First-principles data

According to WC, a two-dimensional crystal of In₄TeSeS₂ (remark: doubtful) has an E_vac − E_CBM of 4.1 eV.

According to HSE06@PBE, a sheet of In3Ga5Se8 (+2% biaxial strain in its plane) has an E_vac − E_CBM of 3.8 eV.